First-principles data

Within AM05, the (010) surface of orthorhombic platinum monosilicide in Pnma (7.3 Å film) is found to have a surface energy σ of 1.82 J/m².